DFT results

HfCl4 adsorbed on a full inhibitor layer of (dimethylamino)trimethylsilane (bound by SiMe3(NMe2) → SiC4H12N* + CH3*; 0.9 per nm²) on amorphous Al2O3 with no terminating surface groups (1.11 nm² cell) was studied in r2SCAN+rVV10 (remark: one patch of a glass that a learned potential made), where its nearest-neighbour distance from the molecule's Cl to surface Al equals 2.26 Å, its nearest-neighbour distance from the molecule's Hf to surface O equals 2.06 Å, its height of the precursor Hf atom above the topmost heavy atom of the undisturbed layer equals -2.3 Å and its Bader net charge of the adsorbate equals -0.32 e.